## glassy InGaZnO4, O atom (bonded to 3 In and 1 Zn at 1.98 to 2.16 Å), defect-free, melt-quenched sample 1
r2SCAN with semicore states results
remark: such values missed their lab check; a learned potential made the glass
NQCC C_Q for ¹⁷O: -2.24 MHz